DFT results

Q: What does r2SCAN+rVV10 give for Ir6 cluster on defective freestanding 1L-MoS2, with 1 of every 16 top-face S atoms missing (lowest-energy structure found, unreacted with the surface) (remark: this method missed its lab check)?
A: The E_form per atom (vs. bulk metal) is 2.34 eV and the binding energy per atom relative to free atoms (positive = bound) is 5.24 eV.

Task: estimate the PBE0-D3(BJ)//ωB97X-D3(BJ) result for the gas-phase reaction between SiF4 and atomic H yielding SiF3 and HF by abstraction (remark: the same calculation in ωB97M-V missed its lab check on activation energies).
Answer: enthalpy of activation at 298 K (doublet pathway, from separated reactants) 164.9 kJ mol⁻¹

Task: estimate the optB88-vdW//rev-vdW-DF2 result for adsorbed N(CH3)2 on Mo(111) (remark: the same calculation in rev-vdW-DF2 missed its lab check).
Answer: ΔE_form with CH4, NH3 and H2 gases as the energy reference 0.47 eV

Q: What does B2GP-PLYP-D3(BJ)//ωB97X-D3(BJ) give for gaseous Si(SiH3)3 (name: tris(silyl)silicon)?
A: The adiabatic IP is 7.18 eV.

Task: estimate the DFT (r2SCAN) result for a free-standing 1.17 nm thick (001) film of TaAs in I41md (8-atomic-layer slab, asymmetrically terminated, topmost layer Ta) (remark: a lower magnetic state may have been missed; magnetic here, unlike the bulk, perhaps spuriously).
Answer: g(EF), electronic density of states per atom at the Fermi level 0.308 states/(eV atom)

Task: estimate the ωB97M(2)//PBE0-D3(BJ) result for the gas-phase reaction AlH2(OtBu) → AlH2(OH) + Me2C=CH2 (remark: not checked against measurements).
Answer: ΔH_rxn at 298 K 58.7 kJ mol⁻¹

Q: What does RPBE give for O transport along the Σ11 (113)/[1-10] symmetric tilt grain boundary in face-centred cubic Cu (remark: the same calculation in r2SCAN missed its lab check)?
A: The interstitial O migration energy along [1-10] is 0.59 eV and the interstitial O migration energy along [33-2] is 0.74 eV.

Task: estimate the r2SCAN+rVV10 with HSE06 band edges result for an As interstitial in InP (optimal growth conditions for doping, As at -0.02 eV on a chemical-potential scale where the pure element is 0) (remark: a lower state may be missing; an unsure finite-size correction; not checked against measurements).
Answer: formation energy E_f of the defect with charge +3 for a Fermi level at the top of the valence band 1.91 eV

Q: What does rev-vdW-DF2 give for SiH3 adsorbed on Si-terminated C54-TiSi2(111) precovered with 4.4 CH3CH(CH3)O per nm² (1.36 nm² cell) (remark: this method missed its lab check on clean surfaces; the surface itself rearranges; an adsorbed state may be short-lived; the layer has a lower arrangement that the search missed; the search may have missed a lower arrangement of the layer)?
A: The reaction energy of formation from gaseous SiH4 and gaseous H2 is 0.32 eV and the change in adsorption energy relative to the clean surface (positive = weaker binding) is 0.72 eV.

Task: estimate the B3LYP-D4/C-PCM with no outer waters result for the hydrated C6H8NO6⁻ ion in solution (singlet, protonated at amine N and carboxyl O; ligand, in any protonation state: nitrilotriacetate).
Answer: highest harmonic vibrational frequency 3687 cm^-1

Task: estimate the DFT-PBEsol result for the A step (close-packed, with a square microfacet) on the N-ended (111) surface of TiN in Fm-3m (unreconstructed, one layer high, from the vicinal (112) surface with terraces 6.9 Å wide, second lowest-energy edge termination in PBEsol at midway chemical potentials, whose least coordinated atom is Ti with 3 neighbours, with 1.3 fewer N atoms per period than the crystal and its terraces would have, for the Ti atom with 5 neighbours within 2.53 Å).
Answer: outward displacement from the bulk position normal to the vicinal surface 0.05 angstrom, mean bond strain with respect to the bulk crystal -2.2 % and occupied d-band center relative to the Fermi level -3.38 eV

Q: What does r2SCAN+rVV10 give for a Ti atom (bonded to 4 I) of gaseous titanium tetraiodide (TiI4) (isolated-molecule calculation)?
A: The Ti–I bond length is 2.54 angstrom.

Task: estimate the r2SCAN+rVV10 result for the reaction O-H* + Ru(tmm)(CO)3 → O-Ru(CO)3(tmm·H)* (Ru(tmm)(CO)3 = tricarbonyl(trimethylenemethane)ruthenium) at a full inhibitor layer of butanoic acid (bound by nPrCOOH + OH* → C4H7O2* + H2O; 3.4 per nm²) on non-crystalline SiO2 with 4.1 surface OH groups per square nanometer (supercell area of 1.45 nm²) (remark: not checked against measurements; an unconfirmed saddle; one patch of a glass that a learned potential made; the slab has a lower form).
Answer: apparent barrier (transition state vs. separated reactants) 1.24 eV, activation energy Ea referenced to the adsorbed state 1.93 eV and shift of the transition-state energy by the inhibitor, inhibited less uninhibited surface, each at its best site 1.07 eV

Task: estimate the r2SCAN-D4//ωB97X-D3(BJ) result for the gas-phase dissociative electron attachment e⁻ + IrCp(CO)(NH3) → IrCp(NH3)⁻ (rearranged) + CO (remark: not checked against measurements).
Answer: Eth (thermochemical, 0 K) 2.82 eV

Q: What does r2SCAN+rVV10 give for wz-Al0.83Sc0.17N with a cation-site Y concentration of 16.7% (zero stress, single Al32Sc8Y8N48 SQS, monodomain state)?
A: The frozen-ion piezoelectric stress coefficient e33 is -0.50 C/m2, the internal-strain contribution to the piezoelectric constant e33 is 2.75 C/m2 and the clamped-ion elastic constant C33 is 360 GPa.

Q: What does DFT (r2SCAN) give for vacancy-compensated Ca-doped Pca2₁ Hf0.5Zr0.5O2, Ca on 6.25% of cation sites and vacancies on 3.12% of O sites (no applied stress, random alloy modelled by one Hf15Zr15Ca2O62 SQS, single-domain, axis convention: 1 the longest axis, 3 parallel to P on the fluorite-referenced branch) (remark: not checked against measurements)?
A: The piezoelectric coefficient d33 is -1.2 pm/V, the piezoelectric coefficient d31 is -1.8 pm/V, the piezoelectric coefficient d32 is -3.1 pm/V, the piezoelectric coefficient d15 is -2.8 pm/V, the piezoelectric coefficient d24 is 7.1 pm/V and the thin-film piezoelectric coefficient d33,f along c, substrate-clamped is -2.72 pm/V.

Q: What does rev-vdW-DF2 give for CN/IrSi(011), Si-terminated (axes b < a < c) (A = 1.57 nm²) (remark: not checked against measurements; the surface itself rearranges; at best metastable in rev-vdW-DF2)?
A: The integral formation energy per adsorbate at 12.7 nm⁻² coverage, vs. CH4(g), NH3(g) and H2(g) is 3.25 eV.

Task: estimate the DFT (r2SCAN) result for MoSi2 in I4/mmm (C11b phase, under uniaxial tensile stress along [110]) (remark: past the first instability in r2SCAN).
Answer: shortest interatomic distance d(Mo–Si) at the highest stress for pairs that were neighbours before straining 2.56 angstrom, largest separation of initially neighbouring molybdenum and silicon atoms at the highest stress reached 3.05 angstrom, shortest Si–Si bond length at peak stress among bonds present in the unstrained crystal 2.54 angstrom and maximum Si-Si distance at maximum stress among pairs that are neighbors at zero strain 3.07 angstrom

Q: What does DFT (LDA) give for monoclinic P21/c HfO2 with 6.25% cation-site B doping and 1.56% of O sites vacant for charge compensation (cell and ions relaxed to zero stress, single Hf30B2O63 SQS cell) (remark: not checked against measurements)?
A: The energy difference from the polar Pca2_1 phase, E − E(Pca2_1) is -50.5 meV per formula unit.

Task: estimate the harmonic transition-state theory on optB88-vdW//rev-vdW-DF2 result for the reaction Al(dmap)I* → AlI* + dmap* on Al/Ni-terminated NiAl(110) (dmap: 1-dimethylamino-2-propoxide) (remark: the same calculation in rev-vdW-DF2 missed its lab check on barriers).
Answer: log10 of the rate constant of the forward reaction in s⁻¹ at 200 °C -3.9, log10 of the rate constant of the forward reaction in s⁻¹ at 300 °C -0.9, log10 of the rate constant of the forward reaction in s⁻¹ at 400 °C 1.2 and log10 of the backward rate constant in site⁻¹ s⁻¹ at 300 °C and unit coverages 7.6

Q: What does ωB97M-V//ωB97X-D3(BJ) give for gaseous PdOBr⁺ (triplet, cation of: bromooxopalladium) (remark: a ground state's spin is unsure; spin-contaminated)?
A: The E_elec(S = 2) − E_elec(S = 1) is 0.10 eV.

Task: estimate the DFT-PBEsol result for vacancy-compensated Sr-doped Pca2₁ ZrO2, Sr on 6.25% of cation sites and vacancies on 3.12% of O sites ((111) film, 0% epitaxial strain, one Zr30Sr2O62 SQS supercell) (remark: not checked against measurements).
Answer: a-axis lattice constant 5.277 angstrom, b 5.057 angstrom and c-axis length 5.123 angstrom

Task: estimate the CCSD(T)//PBE0-D3(BJ) result for the gas-phase reaction AlHMe2 + NH3 → AlMe2(NH2) + H2 (remark: not checked against measurements).
Answer: ΔH_rxn at 298 K -90.8 kJ mol⁻¹

Task: estimate the hybrid DFT (HSE06) result for substitutional Co on the Cd site in wurtzite CdSe (using elemental reference phases for the atomic chemical potentials) (remark: a hybrid suits this metal reservoir poorly; not checked against measurements).
Answer: energy of defect formation with the Fermi level at the gap centre -0.03 eV, thermodynamically stable charge state at EF = E_VBM + Eg/2 0.00 e and formation energy E_f of the defect with charge 0 for a Fermi level at the top of the valence band -0.03 eV